Calculated properties

- amorphous Si3N4 film surface with NH2 and NH site densities of 4.3 and 4.3 nm⁻², respectively, reaction N-H* + MoCl5 → N-MoCl4* + HCl at a full inhibitor layer of pinacolborane (bound by HBpin + H* → BC6H12O2* + H2; 1.7 per nm²), less one molecule per cell,, lateral cell area: 1.16 nm²: r²SCAN+rVV10 (remark: one patch of a glass that a learned potential made; the slab has a lower form) Mo–N distance of the forming or breaking bond in the activated complex 2.22 Å, shorter reacting N–H bond distance at the saddle point 1.04 Å, longer reacting N-H distance at the transition state 3.72 Å, Mo–Cl distance of the forming or breaking bond in the activated complex 3.18 Å, H–Cl distance of the forming or breaking bond in the activated complex 2.04 Å